* amorphous HfO2 with 6.7 OH per nm², carrying the product of O-H* + WF6 → O-WF5* + HF, reaction WF5* + H2 → WHF4* + HF, 1.19 nm² cell, gas at 10 Pa: transition-state theory on ωB97M-V//r²SCAN+rVV10 (remark: not checked against measurements; one patch of a glass that a learned potential made; the precursor's own reaction is doubtful) log10 of the net rate per site in s⁻¹, ignoring competing reactions (150 °C) -17.7, log10 of the net rate per site in s⁻¹, ignoring competing reactions (250 °C) -13.9, log10 of the net rate per site in s⁻¹, ignoring competing reactions (350 °C) -11.3, log10 of the net rate per site in s⁻¹, ignoring competing reactions (450 °C) -9.5
* amorphous Si₃N₄ with surface densities of 4.3 NH₂ and 4.3 NH per nm², reaction N-H* + SiCl4 → N-SiCl3* + HCl, 1.16 nm² surface unit cell, gas-phase pressure of 10 Pa: transition-state theory on rev-vdW-DF2//r²SCAN+rVV10 (remark: this method missed its lab check on sticking probabilities; a lower path may exist; an adduct forms first, over the path's highest saddle; its edge-sharing tetrahedra may be unusually reactive; one patch of a glass that a learned potential made; the slab has a lower form) log10 of the reaction probability per collision (250 °C) -3.2
* bare TiN(100), reaction [C5H7O2]* + RuCpEt(CO)2 → Et* + [C5H7O2]Ru(C5H5)(CO)2* (RuCpEt(CO)2 = dicarbonyl(cyclopentadienyl)(ethyl)ruthenium) at a full inhibitor layer of acetylacetone (enol) (bound by Hacac → C5H7O2* + ½ H2; 3.4 per nm²), 1.78 nm² cell, gas at 10 Pa: transition-state theory on optB88-vdW//r²SCAN+rVV10 (remark: not checked against measurements; from a constrained structure, not a true saddle; its electronic state is in doubt; with estimated vibrations) log10 of the rate constant of the reaction from the adsorbed state in s⁻¹ (250 °C) -34.4
* bare W(110), reaction AlEt3 → C6H14Al* + H* (by C-H scission; AlEt3 = triethylaluminium) at a full inhibitor layer of butanethiol (bound by BuSH → C4H9S* + ½ H2; 6.1 per nm²), 1.48 nm² cell, gas at 10 Pa: transition-state theory on r²SCAN+rVV10 (remark: not checked against measurements; from a constrained structure, not a true saddle; with estimated vibrations) Arrhenius activation energy of the reaction from the adsorbed state (250 °C) 3.52 eV, log10 of the prefactor of the reaction from the adsorbed state in s⁻¹ (250 °C) 10.1, log10 of the rate constant of the reaction from the adsorbed state in s⁻¹ (250 °C) -23.8, log10 of the reaction probability per collision (250 °C) -37.4
* amorphous SiO2 with 4.1 OH per nm², reaction [C4H12NSi]* + Mo(MeCp)(CO)2(NO) → [C4H12NSi]Mo(MeCp)(CO)(NO)* + CO (Mo(MeCp)(CO)2(NO) = dicarbonyl(methylcyclopentadienyl)(nitrosyl)molybdenum) at a full inhibitor layer of bis(dimethylamino)dimethylsilane (bound by SiMe2(NMe2)2 + H* → SiC4H12N* + C2H7N; 2.1 per nm²), 1.45 nm² cell: ωB97M-V//r²SCAN+rVV10 (remark: not checked against measurements; one patch of a glass that a learned potential made; the slab has a lower form) reaction energy (from the separated reactants to the adsorbed products) 0.14 eV, reaction energy (from the separated reactants to the separated products) 0.32 eV
* bare Mo(110), reaction C2H5O* → C2H5* + O* at a full inhibitor layer of ethanol (bound by EtOH → C2H5O* + ½ H2; 5.9 per nm²), 1.54 nm² cell: r²SCAN+rVV10 (remark: this method missed its lab check on layers' densities and losses; the products may lie far above their lowest places; the reference surface relaxed to a lower form) reaction energy (to the adsorbed products) -0.83 eV
* clean Ru(0001) surface, reaction Hf(NMe2)4 → C8H23HfN4* + H* (by C-H scission; Hf(NMe2)4 = tetrakis(dimethylamido)hafnium) at a full inhibitor layer of diethyl disulfide (bound by Et2S2 → 2 C2H5S*; 2.5 per nm²), less one molecule per cell,, cell footprint 1.57 nm²: rev-vdW-DF2//r²SCAN+rVV10 (remark: not checked against measurements; an unconfirmed saddle) transition-state energy (relative to the separated reactants) -0.28 eV, activation barrier (from the adsorbed state) 0.58 eV, shift of the transition-state energy by the inhibitor (inhibited less uninhibited surface, each at its best site) 2.56 eV
* bare Cu(111), dicarbonyl(cyclopentadienyl)cobalt adsorbed on a full inhibitor layer of butanethiol (bound by BuSH → C4H9S* + ½ H2; 6.1 per nm²), 1.48 nm² cell: rev-vdW-DF2//r²SCAN+rVV10 (remark: not checked against measurements) molecular adsorption energy (negative if bound) -0.35 eV
* a-MoO₃ surface (4.1 OH nm⁻²) representing the native oxide of molybdenum, tetrakis(dimethylamido)hafnium adsorbed on a full inhibitor layer of pyridine (bound by pyridine → C5H4N* + H*; 2.0 per nm²), less one molecule per cell,, cell footprint 1.46 nm²: optB88-vdW//r²SCAN+rVV10 (remark: not checked against measurements; one patch of a glass that a learned potential made) molecular adsorption energy (negative if bound) -1.52 eV
* wurtzite CoO(0001) with 5.7 bridging OH per nm² (a model of cobalt's native oxide), carrying the product of O-H* + Mo(NtBu)2(NMe2)2 → O-Mo(NtBu)2(NMe2)* + HNMe2, reaction Mo(NtBu)2(NMe2)* + H2 → MoH(NtBu)2* + HNMe2, 1.40 nm² surface unit cell, gas-phase pressure of 10 Pa: transition-state theory on r²SCAN+rVV10 (remark: not checked against measurements; the reference surface relaxed to a lower form; with estimated vibrations) log10 of the rate constant of desorption of the gaseous product in s⁻¹ (250 °C) 7.4, log10 of the reaction probability per collision (250 °C) -13.2
* Cl/Si₀.₅Ge₀.₅(100)-(2×1) (two Cl per dimer, one on each atom), reaction Si3H8 → SiH(SiH3)2* + H*, 1.22 nm² surface unit cell, gas-phase pressure of 10 Pa: transition-state theory on HSE06-D3(BJ)//r²SCAN+rVV10 (remark: r2SCAN+rVV10 missed its lab check on sticking probabilities; one random arrangement of the alloy; with estimated vibrations) log10 of the rate constant of the reaction from the adsorbed state in s⁻¹ (250 °C) -4.4
* OH-passivated 4H-SiC(0001) (one Si–OH bond per topmost Si), reaction O-H* + Ru(PhEt)(Et-chd) → O-Ru(PhEt)(Et-chd·H)* (Ru(PhEt)(Et-chd) = (1-ethyl-1,4-cyclohexadiene)(ethylbenzene)ruthenium), 0.98 nm² surface unit cell, gas-phase pressure of 10 Pa: transition-state theory on r²SCAN+rVV10 (remark: this method missed its lab check on sticking probabilities; a lower path may exist; crowded by its periodic images; on the hexagonally stacked one of this polytype's two terraces) Arrhenius activation energy of the reaction from the adsorbed state (250 °C) 1.89 eV, log10 of the prefactor of the reaction from the adsorbed state in s⁻¹ (250 °C) 12.8, log10 of the rate constant of the reaction from the adsorbed state in s⁻¹ (250 °C) -5.4, log10 of the reverse rate constant in s⁻¹ (250 °C) 8.2, log10 of the forward rate per site in s⁻¹, ignoring the reverse reaction (250 °C) -11.7
* amorphous Al2O3 with 7.2 OH per nm², carrying the product of O-H* + MoCp2H2 → O-MoH2(C5H5)* + CpH, reaction MoH2(C5H5)* + H2 → MoH3* + CpH, 1.11 nm² surface unit cell, gas-phase pressure of 10 Pa: transition-state theory on optB88-vdW//r²SCAN+rVV10 (remark: not checked against measurements; one patch of a glass that a learned potential made; the slab has a lower form) Arrhenius activation energy of desorption of the gaseous product (250 °C) 2.51 eV, log10 of the rate constant of desorption of the gaseous product in s⁻¹ (250 °C) -5.5
* amorphous Ta₂O₅ with an OH density of 4.7 nm⁻², functionalized through Ru(chd)(CO)₃ → Ru(chd)(CO)₂* + CO, chd = cyclohexadiene, reaction Ru(chd)(CO)2* + H2 → Ru(chd)(CO)2(H2) (which leaves the surface), 1.27 nm² surface unit cell, gas-phase pressure of 10 Pa: transition-state theory on optB88-vdW//r²SCAN+rVV10 (remark: not checked against measurements; one patch of a glass that a learned potential made; the precursor's own reaction is doubtful; the slab has a lower form) Arrhenius activation energy of desorption of the gaseous product (250 °C) 0.98 eV, log10 of the rate constant of desorption of the gaseous product in s⁻¹ (250 °C) 8.4
* disordered RuO2 layer on Ru(0001), with 3.8 OH per nm² (a model of ruthenium's native oxide), reaction MoO2Br2 → MoO2Br* + Br*, 1.57 nm² cell: r²SCAN+rVV10 (remark: one patch of a glass that a learned potential made; the saddle may be that of another motion) Bader charge of the reacting Ru atom at the transition state 1.19 e, Bader charge of the reacting O atom at the transition state -0.85 e, Bader charge of the reacting Mo atom at the transition state 2.47 e, Bader charge of the reacting Br atom at the transition state -0.38 e